Compound, Symmetry, System, Method, Remark, Result
Cr single atom + 2 V_Se2 (adjacent columns) in free-standing 1H-WSe2 monolayer, -, -, r2SCAN+rVV10, this method missed its lab check, "binding energy (at its deepest site, against the free atom, positive if bound) 2.87 eV; energy relative to the free atom (at the transition state for passing through) -1.58 eV; energy relative to bulk Cr (at its deepest site) 0.88 eV; energy relative to bulk Cr (at the transition state for passing through) 2.16 eV; energy relative to an adatom on the pristine sheet (at its deepest site) -1.99 eV; energy relative to an adatom on the pristine sheet (at the transition state for passing through) -0.70 eV"
amorphous phase of InGaZnO4 (270 K/ps quench), -, "Zn atom (bonded to 5 O; 3.82 Å from the defect) at interstitial H (charge -1; as H on metal; nearest metals Zn at 1.7 Å, In at 1.8 Å, Ga at 3.0 Å, Zn at 3.0 Å and Ga at 3.5 Å)", HSE06 on r2SCAN geometries, such values missed their lab check; a learned potential made the glass; usually not the lowest form at this charge, quadrupole coupling C_Q of ⁶⁷Zn 21.6 MHz
tungsten disilicide, I4/mmm, "Ta(Si), rich limits set by the pure elements or spontaneous vacancies, ignoring other compounds", PBEsol on r2SCAN geometries, not checked against measurements; may not be converged with the cell's size, "solution energy (W-rich, Ta from bulk Ta) 2.12 eV; solution energy (Si-rich, Ta from bulk Ta) 2.79 eV"
molybdenum, Im-3m, "unsupported (110) film with a thickness of 1.78 nm, made, 8 atomic layers, with 7.1 H atoms/nm² adsorbed in an ordered layer on the top face, 300 K, current along [1-1-1]", RPBE on rescaled r2SCAN geometries, not checked against measurements, ballistic conductance per width (Fermi level shifted by -0.2 eV) 24.8 G₀/nm; ballistic conductance per width (Fermi level shifted by -0.1 eV) 26.6 G₀/nm; ballistic conductance per width (Fermi level shifted by +0.1 eV) 28.3 G₀/nm; ballistic conductance per width (Fermi level shifted by +0.2 eV) 30.5 G₀/nm
copper dialuminide, I4/mcm, Ni(Cu), DFT (r2SCAN), -, relaxation volume (192-site supercell) -2.8 Å³; distance from the defect atom to the nearest Cu atom 2.42 Å; Bader charge of the Ni defect atom -2.91 e
gaseous GeMeF3⁺, -, "doublet, cation of: trifluoro(methyl)germane", ωB97X-D3(BJ), -, Ge-C distance 2.224 Å; Ge-F distance (center to ligand) 1.674 Å; C-Ge-F angle 101 degrees; F-Ge-F angle 116 degrees
gas-phase reaction TiCl3(OH) → TiCl2(OH) + Cl, -, -, ωB97M(2)//PBE0-D3(BJ), -, bond dissociation enthalpy at 298 K 381.0 kJ/mol
"boron-doped Hf0.5Zr0.5O2, monoclinic P21/c polymorph, 12.5% cation-site substitution, 3.12% of O sites vacant as compensation", -, "stress-free, one quasi-random Hf14Zr14B4O62 cell", DFT (LDA), not checked against measurements, shortest edge of the pseudocubic cell 5.081 Å; middle edge of the pseudocubic cell 5.109 Å; longest edge of the pseudocubic cell 5.233 Å
Si3H8 on (131)-oriented C54 TiSi2 with a mixed Si/Ti terminating layer (crystal axes chosen so that a < b < c), -, -, rev-vdW-DF2, this method missed its lab check on binding energies, harmonic free energy of adsorption at 10 Pa (200 °C) -0.76 eV; harmonic free energy of adsorption at 10 Pa (300 °C) -0.44 eV; harmonic free energy of adsorption at 10 Pa (400 °C) -0.12 eV
gas-phase ion-pair formation e⁻ + GaMe3(CO) → GaMe3⁻ + CO⁺ + e⁻, -, -, CCSD(T)//ωB97X-D3(BJ), not checked against measurements, thermochemical threshold energy at 0 K 14.28 eV
Cu2O(100) with 5.6 bridging OH per nm² (a model of copper's native oxide), -, "reaction O-H* + WCl5 → O-WCl4* + HCl, 1.43 nm² cell", HSE06-D3(BJ)//r2SCAN+rVV10, "r2SCAN+rVV10 missed its lab check on barriers; a lower, reacted state exists; an electron probably moves on adsorption; includes a rearrangement of the surface; its electronic state is in doubt", activation barrier (from the adsorbed state) 0.58 eV
dissociative electron attachment to gas-phase MgCl(SH) forming SH⁻ and MgCl, -, -, r2SCAN-D4//ωB97X-D3(BJ), not checked against measurements, thermochemical threshold energy at 0 K 1.21 eV
clean Mo(110) vs. amorphous SiO2 with 4.1 OH/nm², -, "initial uptake of (cyclopentadienyl)tris(dimethylamido)hafnium with no inhibitor, precursor at 10 Pa", transition-state theory on r2SCAN+rVV10 (no better than guessing on published processes), "this method missed its lab check on sticking probabilities; first steps on ideal surfaces, not a film's selectivity; one patch of a glass that a learned potential made; the slab has a lower form; this approach missed its lab check on selectivity; uptake on Mo(110) may be too high", log10 of the uptake rate on Mo(110) over that on SiO2 (150 °C) 0.0; log10 of the uptake rate on Mo(110) over that on SiO2 (250 °C) 0.0; log10 of the uptake rate on Mo(110) over that on SiO2 (350 °C) 0.0
amorphous In-Ga oxide (In:Ga = 3:1), -, "O atom (bonded to 2 In and 1 Ga; 2.58 Å from the defect) at interstitial H (charge -1; as a hydroxyl; nearest metals Ga at 2.4 Å, Ga at 2.5 Å, In at 2.7 Å, Ga at 2.8 Å and In at 3.0 Å)", HSE06 on r2SCAN geometries, "such values missed their lab check; a learned potential made the glass; it may ionize in a larger cell; metals trap two of the electrons, and in HSE06 such forms are almost never as stable as charge +1; includes a lasting rearrangement of the glass", quadrupole coupling C_Q of ¹⁷O 4.59 MHz
bare Ru(0001), -, "surface Ru atom (bonded to 9 Ru, and to S of the adsorbate; level with the adsorbate-free surface's top heavy atom; one of 2 alike) beside reacted SOCl2 (split into OS (on Ru) and 2 × Cl (on Ru)), coverage 0.99 per nm²", PBEsol ΔSCF on r2SCAN+rVV10 geometries, other products may be lower, "core-level Ru 3d5/2 binding energy (from the Fermi level, calibrated to one measured line) 279.66 eV; core-level Ru 3d5/2 binding-energy shift (relative to the substrate's own line) -0.33 eV"
"polar orthorhombic (Pca21) HfO2 with Al on 12.5% of the cation sites, Ge on 6.25% of the cation sites and compensating vacancies on 3.12% of the O sites", -, "stress-free, one quasi-random Hf26Al4Ge2O62 cell, single domain, axis 1 the long one and 3 along the polarization as counted from fluorite", hybrid DFT (HSE06), not checked against measurements; the polar phase is strongly distorted, elastic constant C44 69 GPa; elastic constant C55 39 GPa; elastic constant C66 68 GPa
α-aluminium oxide, R-3c, "As(O), charge 0, spin 1/2, about C2 symmetry, nucleus: O with 4 Al at 1.88 to 1.98 Å, 2.77 Å from the atom with the most spin, mean of 2 alike", r2SCAN on HSE06 geometries, -, quadrupole coupling eQVzz/h of ¹⁷O 1.94 MHz; net spin on the atom (in its Voronoi cell) 0.071 electrons
"AlMe2Cl adsorbed on hydroxylated monoclinic HfO2(-111), with 2.3 terminal OH, 2.3 bridging OH and 2.3 H2O per nm²", -, "coverage 0.76 per nm², intact", RPBE-D3//r2SCAN+rVV10, "not checked against measurements; counts from the monomer, though the vapour can be largely dimers; a bond of the surface opens", adsorption energy (negative if bound) -1.79 eV
surface reaction CH2CH(CH)O* + O* ⟶ CHCH(CH)O* + OH* on the Ir(211) slab, -, -, optB88-vdW//rev-vdW-DF2, not checked against measurements, reaction energy (each species adsorbed separately) -0.06 eV
diamond cubic silicon, -, "Ge(Si)–Zn(Si) complex, charge -1, spin 1/2, about Cs symmetry, nucleus: Si with 4 Si at 2.35 to 2.36 Å, 3.81 Å from the atom with the most spin", DD-PBE0 on HSE06 geometries, sensitive to the k-mesh, net spin on the atom (in its Voronoi cell) 0.031 electrons
LaF3 bulk, P-3c1, etch reaction LaF3(s) + 3 HCl(g) → LaCl3(g) + 3 HF(g), ωB97M-V//r2SCAN+rVV10, only r2SCAN+rVV10 has a lab check's verdict, overall reaction energy per atom removed 4.87 eV
H-atom loss on electron ionization of gaseous CH2I (products: CHI⁺ + H + 2 e⁻), -, -, ωB97M-V//ωB97X-D3(BJ), not checked against measurements, thermochemical threshold energy at 0 K 13.05 eV
the aqueous cleavage of the Si-Si bond of SiH2F-SiH3 (a cluster model of silicon) by HF, -, "3 further explicit waters, etchant at 1 mol/L, associative path", LC-ωPBE-D3(BJ)/SMD//B3LYP-D4, this method missed its lab check; the change with temperature is unreliable, "log10 of the Eyring rate per bond in s⁻¹ (80 °C, 1 mol/L of etchant) -2.9"
bare RuAl(110) surface, -, "C atom (bonded to 3 H and C) of intact adsorbed EtSH, coverage 1.00 per nm²", RPBE ΔSCF on r2SCAN+rVV10 geometries, "its lab check passed, but had no case like this; at best metastable, as a reacted form is lower; the hole is probably overscreened in this small cell", "core-level C 1s binding energy (from the Fermi level, calibrated to one measured line) 285.38 eV"
argutite (germanium oxide), -, "Si(Ge), with the pure elements as reservoirs", rev-vdW-DF2 with HSE06 band edges, not checked against measurements, formation energy with Fermi level in mid gap -3.19 eV; most stable charge with Fermi level in mid gap 0.00 e
"hydrogenation of the surface acac ligand to Hacac* by NH3*, leaving NH2*, on Rh(111)", -, "Hacac: acetylacetone (enol), acac: acetylacetonate", harmonic transition-state theory on rev-vdW-DF2, this method missed its lab check on barriers, "log10 of the forward rate constant in s⁻¹ (200 °C, per site at unit coverages) 2.9; log10 of the forward rate constant in s⁻¹ (300 °C, per site at unit coverages) 4.5; log10 of the forward rate constant in s⁻¹ (400 °C, per site at unit coverages) 5.6; log10 of the backward rate constant in s⁻¹ (300 °C, per site at unit coverages) 7.8"
w-aluminum nitride, -, "Er(Al), neutral", DFT-PBEsol, -, distance from Er to N (the 3 nearest N) 2.12 Å; stretching force constant between Er and N (the 3 nearest N) 13.0 eV/Å²; distance from Er to N (the 4th nearest N) 2.17 Å; stretching force constant between Er and N (the 4th nearest N) 9.9 eV/Å²
exchange reaction IrF6(g) + AlCl3(g) → IrClF5(g) + AlCl2F(g), -, -, r2SCAN-D4//ωB97X-D3(BJ), not checked against measurements; strong spin-orbit coupling is left out, "activation enthalpy at 298 K (from separated reactants, quartet path) 70.8 kJ/mol"
AlPt, P2_13, "free-standing [110] NW (diameter 0.46 nm), 8 atoms per repeat, as Al4Pt4, 300 K, current along the wire", DFT (r2SCAN), not checked against measurements; partly reconstructed from the ideal cut, ballistic conductance (Fermi level shifted by -0.2 eV) 2.10 G₀; ballistic conductance (Fermi level shifted by -0.1 eV) 0.141 G₀; ballistic conductance (Fermi level shifted by +0.1 eV) 0.176 G₀; ballistic conductance (Fermi level shifted by +0.2 eV) 1.64 G₀
dissociative attachment process e + MoCl(CO)5 → Cl⁻ + Mo(CO)5 in the gas phase, -, -, r2SCAN-D4//ωB97X-D3(BJ), not checked against measurements, thermochemical threshold energy at 0 K -1.00 eV
"In-Ga-Zn oxide (amorphous, 2:1:1 metal atomic ratio)", -, "O atom (bonded to 1 In and 2 Zn; to 2 In and 2 Zn without the defect; 3.18 Å from the defect) at an O vacancy (charge 0; the missing O was bonded to 2 In and 2 Zn; nearest metals In at 1.3 Å, In at 1.8 Å, Zn at 2.3 Å, Zn at 2.7 Å and Ga at 3.5 Å)", LAK on r2SCAN geometries, "such values missed their lab check; a learned potential made the glass; includes a lasting rearrangement of the glass; the sign means little, as η is near 1", quadrupole coupling C_Q of ¹⁷O 2.84 MHz
tetragonal (P42/nmc) Hf0.5Zr0.5O2 with Gd on 3.12% of the cation sites and F on 1.56% of the anion sites, -, "stress-free, one quasi-random Zr16Hf15GdO63F cell", r2SCAN+rVV10, -, volume per cation site 33.53 Å³